- FeRh6Al5 (Cmmm, orthorhombic): r²SCAN plasma energy 2.49 eV, rms Fermi velocity ⟨v_F²⟩^(1/2) 3.47 ×10⁵ m/s, figure of merit ρ_0λ 31.9 ×10⁻¹⁶ Ω m², ħω_p,min 2.02 eV, max. plasma freq. 2.86 eV, resistivity × MFP along the best axis 27.3 ×10⁻¹⁶ Ω m²
- Mg2Zn3Ga8 (C2/m, monoclinic): r²SCAN average Bader volume of Mg 7.1 Å^3, average Bader volume of Zn 17.9 Å^3, average Bader volume of Ga 21.4 Å^3
- La2Cu4ZnSn (P-3m1, trigonal): r²SCAN ε′(633 nm) -4.7, imaginary part of the dielectric constant at a wavelength of 633 nm 16
- Nb5Ir4Pt (P4/mmm, tetragonal): r²SCAN ⟨q_Bader⟩(Nb) 1.20 e, ⟨q_Bader⟩(Ir) -1.22 e, ⟨q_Bader⟩(Pt) -1.13 e
- AgC6F5 (Cmcm, orthorhombic): HSE theoretical E_g^dir 4.53 eV, theoretical E_g^SOC 3.97 eV
- Zr2TaMn (P4mm, tetragonal): r²SCAN per-atom electron population of the occupied Zr(4d) states 3.2, occupied Zr 4d band center relative to the Fermi level -1.55 eV, per-atom electron population of the occupied Ta(5d) states 4.0, occupied Ta 5d band center relative to the Fermi level -2.18 eV, per-atom electron population of the occupied Mn(3d) states 6.0, occupied Mn 3d band center relative to the Fermi level -1.60 eV
- AgCu3In4Te8 (P1, triclinic): r2SCAN+rVV10 incompressibility 50 GPa
- Hf4MnPd (P4/mmm, tetragonal): r²SCAN ρ × λ (worst axis) 20.3 ×10⁻¹⁶ Ω m², degree of spin polarization of the current 10 %
- Ca2ZnBi2 (P2_1/c, monoclinic): r2SCAN+rVV10 shifted to the HSE06 gap theoretical absorption onset relative to the band gap 0.34 eV, direct absorption onset at α = 10 μm⁻¹ 1.52 eV, direct absorption coefficient at 589 nm 30 per μm, ideal solar conversion efficiency of a 0.5 micron thick PV cell without phonon-assisted absorption 15.9 %
- TlGaPaCl6 (P-31c, trigonal): r2SCAN+rVV10 VB1–VB2 splitting in the spin channel of the VBM 0.00 eV, energy separation between the spin-up and spin-down valence-band maxima 1.76 eV
- Mn4CoRu3 (P4/mmm, tetragonal): r²SCAN density of states at the Fermi level 0.63 per eV per atom
- SrAg2SiSe2S2 (C2): r²SCAN hole effective mass m_h* at 2° from [001] 0.31 m₀, effective hole mass parallel to b 0.37 m₀, hole mass 2° off the bc-plane normal 0.71 m₀
- A-site-ordered perovskite CaCu3Fe4O12 (Im-3, cubic): r2SCAN+U μ_0M_s 0.53 T, electron spin polarisation at ε_F 100 %
- Ca3AgHf3F20 (P6_3/m, hexagonal): r²SCAN net magnetic moment μ 0.00 Bohr magnetons per atom
- CaNi3AgB (P6/mmm, hexagonal): r²SCAN bandwidth of hyperbolic dispersion 0.00 eV, average interband contribution to Im(ε) in the 800–2500 nm range 35
- Ti3SbN (Cmcm, orthorhombic): r²SCAN per-atom electron population of the occupied N(2p) states 4.2, occupied N 2p band center relative to the Fermi level -5.43 eV
- Sr3ThS7 (Imm2, orthorhombic): r2SCAN+rVV10 effective hole mass parallel to b 0.63 m₀, m_h* (∥ a) 1.3 m₀, c-axis hole mass m_h,c 24 m₀
- SrRuZnGa2 (P4/mmm, tetragonal): r²SCAN plasma energy 3.06 eV, rms Fermi velocity ⟨v_F²⟩^(1/2) 5.34 ×10⁵ m/s, figure of merit ρ_0λ 32.3 ×10⁻¹⁶ Ω m², ħω_p,min 2.90 eV, max. plasma freq. 3.14 eV, resistivity × MFP along the best axis 31.2 ×10⁻¹⁶ Ω m²
- Tm3U2O10 (C2/m, monoclinic): r2SCAN+U ⟨q_Bader⟩(Tm) 2.25 e, ⟨q_Bader⟩(U) 2.94 e, ⟨q_Bader⟩(O) -1.26 e
- U3Fe4Ge4 (Immm, orthorhombic): r²SCAN U 6d PDOS at E_F (states/eV/U atom) 0.36, U 5f PDOS at E_F (states/eV/U atom) 1.41, Fe 3d PDOS at E_F (states/eV/Fe atom) 0.76, Ge 4s PDOS at E_F (states/eV/Ge atom) 0.019, Ge 4p PDOS at E_F (states/eV/Ge atom) 0.23
- SrCaO2 (I4_1/amd, tetragonal): HSE theoretical E_g^dir 5.02 eV, theoretical E_g^SOC 5.00 eV
- ScNb2O6 (P2_1/c, monoclinic): r²SCAN ⟨q_Bader⟩(Sc) 2.13 e, ⟨q_Bader⟩(Nb) 2.73 e, ⟨q_Bader⟩(O) -1.26 e
- Tl3(SeO4)2 (R-3m, rhombohedral): r2SCAN+rVV10 fraction of daylight transmitted by a 10-nm-thick film 91 %, bandwidth of hyperbolic dispersion 0.52 eV, average interband contribution to Im(ε) in the 800–2500 nm range 0.02
- YPdCuSn (F-43m): r²SCAN (remark: metallic, and in good metals electrons carry most of the heat) ratio of bulk modulus to shear modulus 3.86, longitudinal sound velocity 4.16 km/s, transverse acoustic velocity 1.83 km/s, average speed of sound 2.06 km/s, Debye temperature T_D 232 K, minimum phonon thermal conductivity 0.62 W/m·K
- Ti6PtAl2 (P-62m, hexagonal): r²SCAN theoretical band gap E_g 0.00 eV
- YBi3S6 (P2_1/m, monoclinic): r2SCAN+rVV10 formation energy relative to the convex hull 19 meV atom⁻¹, cohesion energy 3.97 eV per atom, density 6.02 g/cm³, formation energy E_f calculated with spin–orbit coupling (SOC) -0.835 eV per atom
- CaTiIr2Ga (I-4m2): r²SCAN closest Ir–Ga contact distance 2.54 Å, closest Ti–Ir contact distance 2.54 Å, closest Ca–Ir contact distance 3.16 Å
- HgCr5Se8 (C2/m): r²SCAN ⟨q_Bader⟩(Hg) 0.10 e, ⟨q_Bader⟩(Cr) 1.23 e, ⟨q_Bader⟩(Se) -0.78 e
- GdYBr6 (C2): r2SCAN+rVV10 shifted to the HSE06 gap refractive index along c* at a wavelength of 589 nm 1.85, refractive index along the a axis at 589 nm 1.88, n_b(589 nm) 1.88
- La3MgPt8 (R3m): r²SCAN theoretical band gap E_g 0.00 eV
- BiCuPtS3 (P212121): r²SCAN ratio of bulk modulus to shear modulus 2.68, longitudinal sound velocity 3.73 km/s, transverse acoustic velocity 1.86 km/s, average speed of sound 2.09 km/s, Debye temperature T_D 228 K, minimum phonon thermal conductivity 0.56 W/m·K
- BaNiRu2O8 (C2/m, monoclinic): r2SCAN+U electric field gradient V_zz at Ba -18.9 ×10²¹ V/m², Ba quadrupolar asymmetry parameter η_Q 0.04, Ba quadrupolar coupling constant C_Q (absolute value) 108 MHz, highest Ba NQR frequency 54.1 MHz, electric field gradient V_zz at Ni -2.25 ×10²¹ V/m², Ni quadrupolar asymmetry parameter η_Q 0.01